Calculated properties

| Compound | Symmetry | Case | Method | Remark | Result |
|---|---|---|---|---|---|
| bare Pt(111) surface | - | ordered monolayer of the amine C6H7N (R-NH2 → RNH2*, R = phenyl), grafting density 3.75 molecules/nm², 1 per simulation cell | optB88-vdW on rev-vdW-DF2 geometries | not checked against measurements | per-molecule reaction energy ΔEr (from the uncoated surface and gaseous reactant, ΔEr < 0 favorable) -1.31 eV |
| rearranged form of bare monoclinic ZrO2(001), after adsorbing 2.8 HF per nm² | - | reaction HF(g) → HF(surface, split or whole), 1.07 nm² cell | (RPA+rSE)@PBEsol//r²SCAN+rVV10 | not checked against measurements; a rebuilt layer, which a real surface needn't reach; rSE may overbind here | average reaction energy from zero to this coverage -2.45 eV |
| the aqueous cleavage of the Ge-Si bond of GeH2(OH)-SiH3 (a cluster model of SiGe) by F⁻ with NH4⁺ | - | 3 further explicit waters, etchant at 1 mol/L, its parts already together, associative path | r²SCAN-D4/SMD//B3LYP-D4 | this method missed its lab check; no saddle was found, so a constrained structure stands in for it | relative Gibbs energy of TS1 (Ge-F formation, 25 °C, separated reactants taken as zero) 43.9 kJ mol⁻¹; ΔG‡(TS2) with respect to the separated reactants for Ge–Si bond scission at 25 °C 136.3 kJ mol⁻¹ |
| inward diffusion of F at the Al/Co-terminated CoAl(110) surface | - | the most weakly bound atom of an adsorbed layer of 4.4 F atoms/nm² (3 per cell), with the others left on the surface, from its most stable site on the surface to that up to 2.15 Å deep | r²SCAN+rVV10 + harmonic transition-state theory on rescaled rev-vdW-DF2 geometries and vibrations | not checked against measurements; the slab may have a lower magnetic state | base-10 logarithm of the rate constant in s⁻¹ at 200 °C -40.0; base-10 logarithm of the rate constant in s⁻¹ at 300 °C -30.8; base-10 logarithm of the rate constant in s⁻¹ at 400 °C -24.4 |
| amorphous indium gallium oxide with an atomic In:Ga ratio of 1:2 | - | O atom (bonded to 1 In and 2 Ga; 3.04 Å from the defect) at an O vacancy (charge 0; the missing O was bonded to 2 In and 2 Ga; nearest metals In at 1.8 Å, Ga at 2.1 Å, Ga at 2.1 Å, In at 2.6 Å and Ga at 3.3 Å) | HSE06 on r²SCAN geometries | such values missed their lab check; a learned potential made the glass | ¹⁷O quadrupolar coupling constant C_Q 5.57 MHz |
| AlN(0001) with three F for every four top Al atoms | - | reaction Al(OCH3)2* + F* + Si(CH3)3(OCH3)(g) → Al(OCH3)3* + SiF(CH3)3(g) at a top Al atom (originally bonded to 3 N and 3 F), 1.33 nm^2 surface supercell | RPBE//r²SCAN+rVV10 | not checked against measurements; a state may be metastable; the polar slab has an unscreened field | reaction energy ΔE for taking up the ligand -0.10 eV |
| dimerized silicon (100)-(2×1) with one Si–H bond per dimer atom | - | reaction Si-H* + AlCl3 → Si-Cl* + AlHCl2 (ligand's swap with surface hydrogen), slab area 1.18 nm² per cell | transition-state theory on HSE06-D3(BJ)//r²SCAN+rVV10 with a CCSD(T) cluster correction | not checked against measurements; the products lie above the transition state | log10 of the reaction rate per free site (s⁻¹) from the gas phase at 1 Torr and 100 °C -1.5; log10 of the reaction rate per free site (s⁻¹) from the gas phase at 1 Torr and 200 °C -0.9; log10 of the reaction rate per free site (s⁻¹) from the gas phase at 1 Torr and 300 °C -0.5; log10 of the reaction rate per free site (s⁻¹) from the gas phase at 1 Torr and 400 °C -0.2; base-10 logarithm of the forward reaction rate constant (s⁻¹) from the adsorbed complex at 100 °C -0.5; base-10 logarithm of the forward reaction rate constant (s⁻¹) from the adsorbed complex at 200 °C 2.2 |
| α-quartz SiO2 | P3221 | Sn on Si's site next to interstitial K, charge +1 | DFT (r2SCAN) | - | Bader effective charge of an individual O atom at a distance of 3.5 Å from the defect center -1.39 e; ⟨q_Bader⟩ over 2 Si atoms at 3.7 Å from the defect centre 3.23 e; Bader effective charge of an individual O atom at a distance of 3.7 Å from the defect center -1.62 e; Bader effective charge of an individual O atom at a distance of 4.1 Å from the defect center -1.62 e; ⟨q_Bader⟩ over 2 Si atoms at 4.2 Å from the defect centre 3.23 e |